Simulation summary

r2SCAN meta-GGA run on Nb₃HfO₈ (space group #166), substitutional nitrogen impurity at the oxygen site (site 1 of 4), x_N = 12.5% (remark: doubtful: the average over energy may be far from the value at the Fermi level itself, and can even change the other way) finished: density of states within about 0.4 eV of the Fermi level = 0.725 states/eV per atom
r2SCAN meta-GGA run on PtCoGe₄ (space group #166) finished: lattice constant a = 4.064 Å, lattice constant c = 20.54 Å, density = 9.233 g/cm³, mean distance to the nearest neighbour = 2.445 Å, shortest distance between two atoms = 2.393 Å